K3Na2In4I9 [I4/mmm]
functional: r2SCAN+rVV10
shear modulus of elasticity: 6 GPa
elastic modulus (E): 17 GPa

Sc3C2Bi2 [R-3m]
functional: a learned potential, on a structure that the potential relaxed and DFT didn't
volume of the MLFF-optimized structure without DFT optimization: 19.44 Å³/atom
energy of formation ΔEf from a machine-learned interatomic potential at the geometry optimized with that potential rather than DFT: -0.527 eV/atom
ΔE_MLIP vs. competing phases (MLIP-relaxed, not DFT-relaxed): 142 meV atom⁻¹

ScTiC2 [I41/amd]
functional: DFT (r2SCAN)
mean atomic volume: 11.3 Å³/atom

Cu2SiSe3 [P31]
functional: hybrid DFT (HSE06)
computed Eg: 1.18 eV

Hf2BTe MAX phase
functional: DFT (r2SCAN)
total magnetic moment per atom: 0.00 μB per atom

Ca4Ga4Al2O12(O2) [C2]
functional: hybrid DFT (HSE06)
total magnetic moment per atom: 0.00 μB per atom

KCa2Ni2Os4P6 [I4/mmm]
functional: DFT (r2SCAN)
shear modulus of elasticity: 53 GPa
elastic modulus (E): 133 GPa

Pd3Au6Sn [Cmmm], (131) slab
functional: r2SCAN+rVV10
electron work function: 5.05 eV

V12O13 [R-3]
functional: DFT (r2SCAN)
largest local moment: 1.88 Bohr magnetons
μ_0M_s: 0.00 T
ferromagnetic stabilization energy relative to the lowest competing magnetic order: -318 meV per magnetic atom

YAgTe2 [P-42_1m]
functional: DD-RSH-CAM with spin-orbit coupling
computed Eg: 1.46 eV

Hf6Zr7AsN12 [P-6m2]
functional: DFT-PBEsol
enthalpy of formation: -1.85 eV/atom

TaS2 [P6_3/mmc], face: (0 0 1)
functional: DFT (r2SCAN)
percentage of total facet area from the dominant form in the equilibrium morphology: 89 %
elongation of the Wulff shape: 1
relative area of the {0001} form in the equilibrium morphology: 89 %